First-principles data

HSE06 on r²SCAN+rVV10 geometries run on CaTiO3-based perovskite alloy with 4 La on the Ca sublattice and 4 Al on the Ti sublattice per 8 formula units, one special quasirandom structure, stress-free (remark: not checked against measurements; the perovskite cell's tilts and polarity may come from its cation order) finished: energy relative to 0.5 perovskite CaTiO3 + 0.5 perovskite LaAlO3 = 68.8 meV per formula unit